rev-vdW-DF2 predicts that the band of the bend of CH bonded to two C and Zr (the 5th highest in wavenumber of 6 such; 2 modes per cell) at the reacting site after the step O-SiMe3* + ZrCp(NMe2)3 → O-Zr(C5H5)(NMe2)2* + SiMe3(NMe2) (earlier: SiMe3(NMe2) binds at O-H and loses NMe2 as HNMe2) on α-cristobalite SiO2(101) surface with 4.9 single silanol groups per nm² (1.6 nm² surface cell) (remark: not checked against measurements; the product may have lower forms) has an infrared intensity per cell for polarization perpendicular to the surface of 0.8 km/mol.